Simulation summary

With PBE, we obtain for cubic BaZrO₃ (space group #221) (+3% equibiaxial strain in (001)) a density ρ of 5.781 g/cm³, an average distance from each atom to its closest neighbor of 2.311 Å, a min. Ba–1NN distance of 3.019 Å, a longest center-to-vertex distance in the Ba coordination polyhedron of 3.085 Å and a (001) out-of-plane strain of -1.486 %. Experimentally, unstrained BaZrO3 (cubic, Pm-3m) has a density of 6.26 g/cm³ (theoretical (X-ray) density). Calculations on ordered Mo₀.₅W₀.₅N (space group #123) with PBE yield a density ρ of 12.44 g/cm³, an average distance from each atom to its closest neighbor of 2.166 Å, an a-axis lattice constant of 3.080 Å, a length of lattice vector c of 4.332 Å and an average nearest-neighbor distance at the 6-coordinate Mo site of 2.174 Å. Calculations on ordered Mg₀.₃₇₅Zn₀.₆₂₅O (space group #38) with PBE yield a density ρ of 4.257 g/cm³, an average distance from each atom to its closest neighbor of 1.969 Å, an a-axis lattice constant of 6.588 Å, a b lattice parameter of 7.910 Å and a length of lattice vector c of 7.903 Å. Calculations on AlN (space group #187) (initial structure: WC type) with rVV10 yield a density ρ of 3.728 g/cm³, an average distance from each atom to its closest neighbor of 2.095 Å, an a-axis lattice constant of 2.852 Å, a length of lattice vector c of 2.592 Å and a d_min(Al–any atom) of 2.095 Å. In the lab, AlN (P63mc) shows a density of 3.3 g/cm³ (ceramic, AlN > 97%). Calculations on ordered Zr₀.₅Hf₀.₅O₂ (space group #123) with PBEsol yield a density ρ of 8.637 g/cm³, an average distance from each atom to its closest neighbor of 2.180 Å, an a-axis lattice constant of 3.566 Å, a length of lattice vector c of 5.044 Å and an average nearest-neighbor distance at the 8-coordinate Hf site of 2.178 Å. With PBE+D3(BJ), we obtain for WPtS4 (space group C2/m) a density ρ of 7.696 g/cm³, an average distance from each atom to its closest neighbor of 2.404 Å, an a-axis lattice constant of 11.96 Å, a b lattice parameter of 3.383 Å, a length of lattice vector c of 6.216 Å and a conventional unit-cell parameter β of 119.6 degrees. Calculations on RhSb₃ (space group #204) (+1.2% equibiaxial strain in (001)) with LDA yield a density ρ of 7.850 g/cm³, an average distance from each atom to its closest neighbor of 2.604 Å, a min. Sb–1NN distance of 2.592 Å, a longest center-to-vertex distance in the Sb coordination polyhedron of 2.987 Å and a (001) out-of-plane strain of -0.660 %. Experiment gives unstrained RhSb3 (Im-3) a density of 7.96 g/cm³ (X-ray density). With r²SCAN, we obtain for MgSi (space group #63) a density ρ of 2.351 g/cm³, an average distance from each atom to its closest neighbor of 2.561 Å, an a-axis lattice constant of 4.101 Å, a b lattice parameter of 9.897 Å, a length of lattice vector c of 3.646 Å and an average nearest-neighbor distance at the 15-coordinate Mg site of 3.195 Å. With PBEsol, we obtain for CsRbSnI6 (space group P4/nmm) a density ρ of 4.797 g/cm³, an average distance from each atom to its closest neighbor of 3.134 Å, an a-axis lattice constant of 8.173 Å and a length of lattice vector c of 11.38 Å. With r²SCAN, we obtain for Si3GeO8 (space group Pmmm) a density ρ of 4.818 g/cm³, an average distance from each atom to its closest neighbor of 1.781 Å, an a-axis lattice constant of 2.724 Å, a b lattice parameter of 5.990 Å, a length of lattice vector c of 6.017 Å and an average nearest-neighbor distance at the 6-coordinate Si site of 1.793 Å. Calculations on Hf3ScTi4Si8 (space group Pm) with PBEsol yield a density ρ of 6.589 g/cm³, an average distance from each atom to its closest neighbor of 2.512 Å, an a-axis lattice constant of 6.717 Å, a b lattice parameter of 3.669 Å, a length of lattice vector c of 10.19 Å and a conventional unit-cell parameter β of 90.14 degrees. With PBEsol, we obtain for ordered ZnTe₀.₇₅Se₀.₂₅ (space group #215) a density ρ of 5.661 g/cm³, an average distance from each atom to its closest neighbor of 2.535 Å, an a-axis lattice constant of 5.964 Å and an average nearest-neighbor distance at the 4-coordinate Zn site of 2.584 Å.